DFT results

r²SCAN gives a HfZrRh2Sb2(112) slab in No. 115 a specific surface energy of 1.72 J m⁻².